First-principles data

Crystal, Space group, Functional, Remark, ΔEf [eV per atom], measured
NaPb2LaTi4O12, P-42m, DFT-PBE, -, -2.64, -
Mo₃Mn₃Pt₂, "P-6m2, No. 187", DFT-PBE, doubtful: it includes the strain energy of another functional's geometry, -0.03, -
CdZnO₂, "Pmc2₁, No. 26", SevenNet-l3i5 (machine-learned potential), -, -1.21, -
Mg3P2, P-3m1, PET-OMat-S+D3(BJ) (machine-learned potential), -, -0.67, Mg3P2 (Ia-3): formation enthalpy = -464.42 kJ/mol (298 K)
scandium orthoaluminate (ScAlO₃), "Cm, No. 8", DFT-PBEsol, doubtful: it includes the strain energy of another functional's geometry, -3.20, -
Ti₂Si₃C₃Sn₂, "R3m, No. 160", optB86b-vdW, doubtful: it includes the strain energy of another functional's geometry, 0.30, -
SnGe3O4, Pm, DFT (LDA), doubtful: it includes the strain energy of another functional's geometry, -1.36, -
LiH₄BiO₄, "P2/m, No. 10", PBE+D3(BJ), -, -1.21, -
LiPdCrF6, P-31c, PBE+U, -, -2.55, -
potassium bismuth disulfide (KBiS₂), "Imma, No. 74", revPBE, -, -0.75, -
Mg₄SSe₃, "P3m1, No. 156", DFT (LDA), doubtful: it includes the strain energy of another functional's geometry, -1.30, -
SnSi₅C₃Ge₃, "Cm, No. 8", DFT (LDA), doubtful: it includes the strain energy of another functional's geometry, 0.25, -
CaZrIr6Si4, P6/mmm, DFT-PBE, -, -0.71, -
ZrTi₃NbN₅, "I4mm, No. 107", rev-vdW-DF2, doubtful: it includes the strain energy of another functional's geometry, -1.75, -
In4P3Sb, Cm, DFT-PBEsol, -, -0.14, -
VZr₂S₃Se₃, "P3m1, No. 156", PBE+D3(BJ), -, -1.26, -
CoAg, "P-6m2, No. 187", DFT-PBEsol, -, 0.47, -
CaMnBi2, P4/nmm, PET-OMat-S (machine-learned potential), not the ground state, -0.23, -
BaCu₂Se₂, "I4/mmm, No. 139", PET-OMat-S (machine-learned potential), -, -0.85, -
half-Heusler MgAuSn, "F-43m, No. 216", DFT-PBE, -, -0.45, -
Hf₄ZrCN₄, "R3m, No. 160", DFT (LDA), doubtful: it includes the strain energy of another functional's geometry, -1.95, -
SnGe₃S₄, "Pm, No. 6", optB88-vdW, doubtful: it includes the strain energy of another functional's geometry, -0.54, -
titanium orthosilicate (TiSiO₄), "C2, No. 5", revPBE, doubtful: it includes the strain energy of another functional's geometry, -2.74, -
PbCdSe₂, "Cm, No. 8", DFT (LDA), doubtful, -0.39, -
W₂GeSiO₈, "Cmm2, No. 35", DFT (LDA), doubtful: it includes the strain energy of another functional's geometry, -2.27, -
SiGe, "P6₃/mmc, No. 194", DFT-r2SCAN, -, 0.46, -
lead zirconate titanate 50/50 (Pb₂ZrTiO₆), "Pmm2, No. 25", DFT-PBEsol, -, -2.48, -
La₂Au₂GePb, "P3m1, No. 156", PET-MAD-S 1.6 (machine-learned potential), -, -0.83, -
CdMg₂Bi₂, "P-3m1, No. 164", DFT-r2SCAN, -, -0.15, -
ZrWO₅, "Pmm2, No. 25", DFT-PBE, -, -2.53, -
WTiAl10, P312, DFT-PBE, -, -0.17, -
Ba₂FeF₆, "Cmce, No. 64", PBE+U, -, -3.66, -